{"compound": "C17H18O3", "space_group": "P-1", "method": "r²SCAN+rVV10", "mean Bader charge on carbon atoms [e]": 0.16, "mean Bader charge on hydrogen atoms [e]": 0.05, "mean Bader charge on oxygen atoms [e]": -1.18}
{"compound": "Rb2K2BeAs2", "space_group": "R-3m", "method": "r²SCAN+rVV10", "calculated lowest direct bandgap [eV]": 1.19}
{"compound": "AgNbTe2", "space_group": "Cm", "method": "HSE06", "calculated band gap including spin-orbit coupling [eV]": 0.00}
{"compound": "SrCa2GaN", "space_group": "P4/mmm", "method": "r²SCAN+rVV10", "bulk modulus K [GPa]": 51}
{"compound": "Sr3IrGa", "space_group": "Pmmn", "method": "r2SCAN", "Sr-4d N(EF) per eV per Sr atom": 0.43, "Ir-5d N(EF) per eV per Ir atom": 0.39, "Ga-4s N(EF) per eV per Ga atom": 0.032, "Ga-4p N(EF) per eV per Ga atom": 0.82}
{"compound": "Y3Ni4", "space_group": "Cmcm", "method": "r2SCAN", "interband contribution to ε2 at 3 eV": 13, "interband contribution to ε2 at 5 eV": 5.3}
{"compound": "Mg3Pd4Sn", "space_group": "I4/mmm", "method": "r2SCAN", "absorption cross section per particle volume (C_abs/V) for a small sphere immersed in water, 400 to 700 nm [μm²/μm³]": 34, "absorption cross section per particle volume (C_abs/V) for a small sphere immersed in water, 700 to 1350 nm [μm²/μm³]": 2.6}
{"compound": "CaY2Bi2", "space_group": "P4/mbm", "method": "r²SCAN+rVV10", "mean Bader charge on yttrium atoms [e]": 1.45, "mean Bader charge on bismuth atoms [e]": -1.93}
{"compound": "La4Cu3O4Se4", "space_group": "I-42m", "method": "r2SCAN", "electron occupation of the 2p subshell per oxygen atom": 4.7, "occupied O 2p band centre relative to EF [eV]": -3.17, "electron occupation of the 4p subshell per selenium atom": 4.8, "occupied Se 4p band centre relative to EF [eV]": -2.80}
{"compound": "ScZnSi", "space_group": "Pnma", "method": "r2SCAN", "bare plasma frequency ωpl [eV]": 3.14, "rms electron group velocity at EF [×10⁵ m/s]": 3.29, "ρ·λ [×10⁻¹⁶ Ω m²]": 18.2, "ωp,min [eV]": 2.90, "max. plasma freq. [eV]": 3.28, "ρ0λ along the best axis [×10⁻¹⁶ Ω m²]": 16.6}
{"compound": "V2PtSi2", "space_group": "P4/mbm", "method": "r2SCAN", "mean Bader charge on vanadium atoms [e]": 1.08, "mean Bader charge on platinum atoms [e]": -1.95, "mean Bader charge on silicon atoms [e]": -0.10}
{"compound": "CsBi3Se5", "space_group": "Pnma", "method": "r²SCAN+rVV10", "electric field gradient Vzz at Cs [×10²¹ V/m²]": 9.47, "EFG asymmetry parameter η at the Cs site": 0.52, "absolute value of the nuclear quadrupole coupling constant of cesium [MHz]": 0.786, "highest-frequency Cs NQR line [MHz]": 0.164}
{"compound": "CsRbGa2Br8", "space_group": "R-3", "method": "r²SCAN+rVV10", "mean Bader charge on cesium atoms [e]": 0.87, "mean Bader charge on rubidium atoms [e]": 0.87, "mean Bader charge on gallium atoms [e]": 1.41, "mean Bader charge on bromine atoms [e]": -0.57}
{"compound": "K2MnGeBr6", "space_group": "R-3", "method": "r²SCAN+U+rVV10 shifted to the HSE06 gap", "direct optical absorption onset E_onset at 1 μm⁻¹ [eV]": 3.41, "calculated energy difference ΔE (absorption onset minus band gap) [eV]": 0.25, "direct optical absorption onset E_onset at 10 μm⁻¹ [eV]": 3.74, "α_dir(589 nm) [per μm]": 0.00, "ideal solar cell efficiency for a 0.5 μm thick absorber with direct absorption only [%]": 1.6}
{"compound": "NbP2O7", "space_group": "P2_1", "method": "HSE06", "magnitude of the largest Nb magnetic moment within atomic spheres [μ_B]": 0.50}
{"compound": "Nb2PtTe6", "space_group": "C2/m", "method": "r²SCAN+rVV10", "interband contribution to ε2 at 3 eV": 13, "interband contribution to ε2 at 5 eV": 9.0}
{"compound": "CaAsSe3", "space_group": "P1", "method": "r²SCAN+rVV10", "m*_DOS (electrons) [m_e]": 1.1, "Nc at 300 K [cm⁻³]": 2.9e+19, "energy difference between the first and second conduction bands [eV]": 0.78, "mh* [m_e]": 1.1, "hole density-of-states effective mass [m_e]": 1.8, "300 K effective density of valence-band states NV [cm⁻³]": 6.2e+19}
{"compound": "Sr3ZnIn2", "space_group": "Cmmm", "method": "r2SCAN", "resistivity × MFP, worst axis [×10⁻¹⁶ Ω m²]": 17.2}
{"compound": "Ba7Au2In2", "space_group": "Cmmm", "method": "r2SCAN", "resistivity × MFP, worst axis [×10⁻¹⁶ Ω m²]": 36.7, "current spin polarization [%]": -3}
{"compound": "HfCrRuGa", "space_group": "F-43m", "method": "HSE06", "calculated band gap [eV]": 0.21}
{"compound": "Co3SnN", "space_group": "Fd-3m", "method": "r2SCAN", "mean Bader charge on cobalt atoms [e]": 0.32, "mean Bader charge on tin atoms [e]": 0.33, "mean Bader charge on nitrogen atoms [e]": -1.30}
{"compound": "HfFeZn2", "space_group": "Cmcm", "method": "r2SCAN", "μ_Hf [μ_B]": -0.26, "μ_Fe [μ_B]": 2.57}
{"compound": "Zr2V2SnSi", "space_group": "P4mm", "method": "r2SCAN", "electric field gradient Vzz at Si [×10²¹ V/m²]": -1.09, "EFG asymmetry parameter η at the Si site": 0.00}
{"compound": "Rb3Na2HgF9", "space_group": "P-3m1", "method": "HSE06", "calculated lowest direct bandgap [eV]": 0.53}
{"compound": "Fr2MnBr6", "space_group": "Fm-3m", "method": "r²SCAN+U+rVV10", "splitting between the top valence band and the next same-spin band [eV]": 0.00}
{"compound": "NiPd7Cu4", "space_group": "P-1", "method": "r2SCAN", "bare plasma frequency ωpl [eV]": 4.03, "rms electron group velocity at EF [×10⁵ m/s]": 3.96, "ρ·λ [×10⁻¹⁶ Ω m²]": 15.3, "ωp,min [eV]": 3.48, "max. plasma freq. [eV]": 4.63, "ρ0λ along the best axis [×10⁻¹⁶ Ω m²]": 12.2}
{"compound": "TlBiMn2O6", "space_group": "R3", "method": "r²SCAN+U", "electric field gradient Vzz at Tl [×10²¹ V/m²]": 26.5, "EFG asymmetry parameter η at the Tl site": 0.00, "electric field gradient Vzz at Bi [×10²¹ V/m²]": 2.82, "EFG asymmetry parameter η at the Bi site": 0.00, "absolute value of the nuclear quadrupole coupling constant of bismuth [MHz]": 28.8, "highest-frequency Bi NQR line [MHz]": 4.80}
{"compound": "C7H9CoNO7", "space_group": "P-1", "method": "r²SCAN+U+rVV10", "second-order elastic constant C44 [GPa]": 14.0, "second-order elastic constant C55 [GPa]": 10.9, "second-order elastic constant C66 [GPa]": 42.9, "second-order elastic constant C14 [GPa]": -0.7, "second-order elastic constant C15 [GPa]": 5.9, "second-order elastic constant C16 [GPa]": -9.0}
{"compound": "Nb3As2", "space_group": "P4/m", "method": "r2SCAN", "mean Bader charge on niobium atoms [e]": 0.89, "mean Bader charge on arsenic atoms [e]": -1.34}
{"compound": "U3Ni3Sb4", "space_group": "I-43d", "method": "HSE06", "calculated lowest direct bandgap [eV]": 1.15, "observed": "band gap = 0.27 eV (Y3Au3Sb4 type, polycrystal, thermal gap from exp(Eg/2kT) above about 230 K, resistivity and Hall effect)"}
{"compound": "Cs2PuO2(OH)2", "space_group": "P-1", "method": "r2SCAN", "O–H nearest-neighbor distance [Å]": 0.97, "Pu–O nearest-neighbor distance [Å]": 2.16, "Cs–O nearest-neighbor distance [Å]": 3.08}
{"compound": "ZrNbMn2", "space_group": "P4/mmm", "method": "r2SCAN", "mean ε2 over 800–2500 nm (interband only, no Drude term)": 29}